Within GGA-PBEsol, diffusion of the pair of substitutional P and a vacancy on Rh sites along the Σ3 (112)[1$\bar{1}$0] symmetric tilt grain boundary in CsCl-type RhAl (remark: not checked against measurements; a path might leave an antisite behind) is found to have a migration barrier (along [1-10]) of 3.17 eV, a migration barrier (along [11-1]) of 3.58 eV, a migration barrier in the easiest direction minus the bulk's of -0.32 eV and a migration barrier in the easiest direction minus the bulk's, plus the segregation energy of -1.96 eV.
Vacancy-assisted Nb migration in cubic CHf in Fm$\bar{3}$m (substitutional on the Hf site, paired with V_Hf) was studied in r²SCAN (remark: not checked against measurements; activation energies built on it missed their lab check), where its migration barrier (in all three dimensions) equals 6.22 eV and its top of the highest hop in which the guest moves (above the lowest guest-vacancy pair) equals 6.22 eV.
diffusion of the interstitial N in bulk fluorite NiSi2 was studied in r²SCAN (remark: not checked against measurements), where its migration barrier equals 0.41 eV.
Pt migration by the interstitial mechanism in ZrB2 in P6/mmm was studied in optB86b-vdW on r²SCAN geometries (remark: not checked against measurements; a lower path may be missing), where its migration barrier (within the (001) plane) equals 4.33 eV, its upper bound on the migration barrier (in all three dimensions) equals 4.34 eV and its migration barrier as a true interstitial, never resting on a host atom's site equals 0.40 eV.
Within RPBE on r²SCAN geometries, interstitial Co (Co$_{i}$) diffusion in orthorhombic Si$_{2}$Zr in Cmcm (lattice parameters ordered b > a > c) (remark: not checked against measurements) is found to have a migration barrier (along [001]) of 3.46 eV, a upper bound on the migration barrier (within the (010) plane) of 3.49 eV, a upper bound on the migration barrier (in all three dimensions) of 4.70 eV and a solution energy at the highest saddle (against bulk Co) of 2.22 eV.
Na migration by the interstitial mechanism in Ti2AlC in P63/mmc was studied in RPBE on r²SCAN geometries (remark: not checked against measurements), where its migration barrier (within the (001) plane) equals 0.21 eV, its upper bound on the migration barrier (in all three dimensions) equals 7.31 eV and its solution energy at the highest saddle (against bulk Na) equals 3.70 eV.
Within PBEsol on r²SCAN geometries, Cd migration by the interstitial mechanism in V2N in P-31m (remark: not checked against measurements) is found to have a migration barrier (within the (001) plane) of 1.70 eV, a migration barrier (in all three dimensions) of 2.68 eV and a solution energy at the highest saddle (against bulk Cd) of 9.28 eV.
Vacancy-assisted Be migration in cubic CTa in Fm$\bar{3}$m (substitutional on the Ta site, paired with V_Ta) was studied in RPBE on r²SCAN geometries (remark: not checked against measurements; the lowest pair isn't fully relaxed; activation energies built on it missed their lab check), where its migration barrier (in all three dimensions) equals 3.96 eV and its top of the highest hop in which the guest moves (above the lowest guest-vacancy pair) equals 3.96 eV.